Simulation summary

[DFT (LDA)] cubic Na2LiRhH6 (space group Fm-3m, No. 225): bulk modulus B0 = 47 GPa
[DFT-PBEsol] trigonal SrLaCu2Sb2 (space group P-3m1, No. 164): bulk modulus B0 = 65 GPa
[DFT-PBEsol] hexagonal Ti4GaGeN2 (space group P-6m2, No. 187): bulk modulus B0 = 178 GPa
[DFT-PBEsol] triclinic GePbSi3C4Sn (space group P1, No. 1): bulk modulus B0 = 141 GPa